[HSE06] orthorhombic NiCu2SiSe4 in Fmm2: maximum spin magnetic moment on a single atom = 1.425 μ_B
[MACE-MPA-0 (machine-learned potential)] rock-salt zirconium monoxide: highest Gamma-point phonon wavenumber of the calculated cell = 367.1 cm⁻¹